Simulation summary

Formula & System & Method & Remark & XPS chemical shift of Zn 2p3/2 from the substrate component [eV] \\
\hline
bare non-crystalline InGaZnO₄ & surface Zn atom (bonded to 3 O, and to N of the adsorbate; 1.6 Å below the adsorbate-free surface's top heavy atom) beside reacted SiH3(NMe2) (split into C2H8NSi (on O and Zn) and H (on Ga)), coverage 0.86 per nm² & HSE06 ΔSCF on r2SCAN+rVV10 geometries & its lab check passed, but had no case like this; one small patch, and a learned potential made the glass; other products may be lower & 0.12 \\